Al diffusion along the Σ17 (410)[001] symmetric tilt grain boundary in fcc Cu was studied in r²SCAN (remark: this method missed its lab check), where its migration barrier of the pair of substitutional Al and a vacancy on Cu sites (along [001]) equals 0.74 eV and its migration barrier of the Al interstitial or interstitialcy (along [001]) equals 0.44 eV.